DFT results

PBEsol on HSE06 geometries run on monoclinic HfO2 (P21/c), Si on Hf's site next to Ta on Hf's site, charge 0, spin 1/2, about C1 symmetry, nucleus: Hf with 7 O at 2.04 to 2.24 Å, 3.46 Å from the atom with the most spin (remark: hardly checked against measurements for such a metal; the isotropic part lacks core polarization) finished: ¹⁷⁷Hf isotropic hyperfine parameter a_iso = 15.0 MHz, dipolar ¹⁷⁷Hf hyperfine coupling constant T (A∥ = a_iso + 2T) = 1.08 MHz